At the r2SCAN level, SnSi7 in P-43m (+1.5% uniaxial strain along [110], other dimensions held) shows a frequency of the lowest Γ-point optical mode (negative values denote imaginary frequencies) of 108.5 cm⁻¹.
According to r2SCAN+rVV10, In8WSSe6 in P3m1 (at 0.5 GPa) has a lattice parameter a of 3.955 Å, a c-axis length of 32.55 Å, a density of 6.057 g cm⁻³, an average distance from each atom to its closest neighbor of 2.616 Å, a shortest Se nearest-neighbour distance of 2.460 Å and a longest Se bond length in the first coordination shell of 2.633 Å.
At the PBE level, Ti₂Ta₃C₃Sn₂ in P3m1 shows a mean density of states in a window of roughly ±0.2 eV centred on EF of 0.758 states/eV per atom, a spin polarization near the Fermi level of 29.42 % and a largest on-site spin moment of 0.810 μB.
According to SevenNet-l3i5 (machine-learned potential), SnCd₃S₄ in Cmmm has a frequency of the lowest Γ-point optical mode (negative values denote imaginary frequencies) of 33.00 cm⁻¹.